First-principles data

compound	system	method	remark	result
uncoated rutile-phase SnO₂(110)	ordered monolayer of the phosphonic acid C4H11O3P (R-PO(OH)2 → RPO3H* + H*, R = butyl, H* on a surface anion), areal density 4.66 nm⁻², 2-molecule supercell	rev-vdW-DF2	this kind of calculation missed its lab check; sensitive to the slab's thickness; such changes were mostly too negative; not every molecule is bonded to the surface; protons moved, so the layer isn't quite the equation's product	ΔΦ (vacuum level shift, no band bending) -2.18 eV
reactant complex of the gas-phase addition W((CH3)3CN)2(N(CH3)2)2 + N2H4 → W((CH3)3CNH)((CH3)3CN)(N(CH3)2)2(NH2NH)	in the singlet electronic state	ωB97X-D3(BJ)	-	H–N separation for the bond that undergoes scission in the reaction 1.02 Å; H-N Mayer bond order (bond broken by the reaction) 0.95; separation of the tungsten and nitrogen atoms between which the reaction forms a bond 3.85 Å; bond order (Mayer) of the W–N bond formed on going from reactants to products 0.04; separation of the hydrogen and nitrogen atoms between which the reaction forms a bond 2.56 Å; bond order (Mayer) of the H–N bond formed on going from reactants to products 0.00